First-principles data

| Crystal | Symmetry | Theory | Remark | Result |
|---|---|---|---|---|
| tetragonal Br2Cs2K2O | I4/mmm | r2SCAN meta-GGA | without LO-TO splitting | ω_max(Γ) 255 cm⁻¹ |
| CoNiZn2 | P4/mmm | HSE06 hybrid DFT | - | lowest optical-branch frequency at the BZ center (negative for an imaginary mode) 147.8 cm⁻¹ |